Formula, Symmetry, Case, Functional, Remark, Result
orthorhombic BaSr3S4, Cmmm, -, r2SCAN+D4, doubtful: it includes the strain energy of another functional's geometry, formation energy per atom -2.5 eV per atom
Al2ScGaN4, R3m, -, DFT (PBEsol), -, bulk modulus B 239 GPa
orthorhombic CaPdNiP2, F222, -, r2SCAN meta-GGA, -, computed E_gap 0.0 eV
Ba2AsI, R-3m, -, DFT (PBEsol), -, formation energy per atom -1.6 eV per atom
rhombohedral Cd2Mg2SeTe3, R3m, -, HSE06 hybrid DFT, -, V/N 33 Å³ per atom
triclinic SiGeTe2I2, P-1, -, BEEF-vdW, -, formation energy per atom -0.3 eV per atom
Co4HfNbSi4, Cmmm, +2.4% uniaxial strain along [100], v2-sregTM, -, density of electronic states g(E) within roughly 0.2 eV on either side of the Fermi level 0.486 states/eV per atom
tetragonal B2PAs, I-42d, uniaxial strain ε = -3% along [110], r2SCAN+D3(BJ), doubtful, direction-averaged optical dielectric constant 9.098; orientationally averaged refractive index in the long-wavelength limit 3.016
rhombohedral CdAl4P4Te, R3m, uniaxial strain ε = +1% along [11-20], HSE06 hybrid DFT, -, computed min. direct gap 1.575 eV
tetragonal AlSc2Zr, P4/mmm, -, HSE06 hybrid DFT, -, density of electronic states g(E) within roughly 0.2 eV on either side of the Fermi level 0.646 states/eV per atom; ⟨vF⟩ 3.813 10⁵ m/s
rhombohedral SrThF6, R-3, -, SG4, doubtful, hole effective mass (harmonic mean over directions) 1.942 m_e
trigonal Mg2Al2Te4Se, P-3m1, uniaxial strain ε = +1% along [1-100], rVV10, -, V/N 30 Å³ per atom
cubic ZrAuAl, F-43m, -, DD-r2SCANH, -, computed E_gap 0.9 eV
tetragonal ZrMo2B2, I4/mmm, -, DFT (PBEsol), -, density of electronic states g(E) within roughly 0.2 eV on either side of the Fermi level 0.340 states/eV per atom; directionally averaged bare plasma frequency 5.585 eV; ωp (basal plane) 5.735 eV; Drude ħω_p (c-axis component) 5.273 eV; ⟨ρλ⟩ (orientational average) 10.87 10⁻¹⁶ Ω m²; product of resistivity and electron mean free path in the ab plane 10.34 10⁻¹⁶ Ω m²
tetragonal BaMg2Cu2, I4/mmm, -, DFT (PBEsol), -, density of electronic states g(E) within roughly 0.2 eV on either side of the Fermi level 0.575 states/eV per atom; Voigt–Reuss–Hill shear modulus 16.94 GPa; Young's modulus E in the Hill approximation 44.75 GPa; elastic modulus C11 58.92 GPa; elastic modulus C12 31.39 GPa; elastic modulus C13 33.15 GPa
monoclinic InBiO4, P2/c, -, PET-OMat-S+D3(BJ) (machine-learned potential), -, V/N 13 Å³ per atom
monoclinic InAl4As2Sb3, Cm, uniaxial strain ε = +2% along [010], HSE06 hybrid DFT, -, computed min. direct gap 1.607 eV; strain energy Es 2.963 meV per atom; uniaxial stress σ (positive in tension) 1.709 GPa
Y3AuAl3Si2, P-62m, -, DFT (PBEsol), -, room-temperature resistivity 77 μΩ-cm
rhombohedral Cs2K2ZnP2, R-3m, (11-20) in-plane biaxial strain of +0.75%, DFT (PBEsol), doubtful, direction-averaged optical dielectric constant 5.051; orientationally averaged refractive index in the long-wavelength limit 2.247
monoclinic Sr2ScNbO6, C2/m, -, r2SCAN meta-GGA, -, a-axis length 9.851 Å; length of lattice vector b 5.699 Å; c lattice constant 5.731 Å; ρ 5.184 g cm⁻³; mean nearest-neighbour (NN) spacing 2.105 Å; β (conventional cell) 125.5 °
tetragonal CsBa2F5, I4/mmm, -, r2SCAN+rVV10+SOC, -, average electron effective mass 0.50 m_e
orthorhombic Li2SnS3, Imm2, -, r2SCAN meta-GGA, -, average electron effective mass 0.38 m_e
tetragonal SrZn3Ga, I4mm, -, HSE12, -, V/N 21 Å³ per atom
cubic CsRbKP, F-43m, -, LDA (VWN), -, hole effective mass (harmonic mean over directions) 0.831 m_e